Computed values

LAK on r2SCAN geometries predicts that an O atom (bonded to 1 In, 1 Ga and 1 Zn at 1.82 to 2.10 Å) (the higher in coupling of 2 such) in amorphous InGaZnO4 (defect-free, quenched sample 5) (remark: such values missed their lab check; a learned potential made the glass) has a C_Q(¹⁷O) of 5.50 MHz.
r²SCAN predicts that an O atom (bonded to 2 In and 1 Ga; to 2 In and 2 Ga without the defect; 3.87 Å from the defect) at an O vacancy holding two H (charge +2; as one H on metal and a hydroxyl; the missing O was bonded to 2 In and 1 Ga; nearest metals Ga at 1.9 Å, In at 2.3 Å, In at 2.3 Å, Ga at 3.6 Å and In at 3.7 Å) in a-In-Ga-O (cation ratio In:Ga = 1:1) (remark: such values missed their lab check; a learned potential made the glass) has a C_Q(¹⁷O) of 5.15 MHz and an electric-field-gradient (EFG) asymmetry η of 0.42.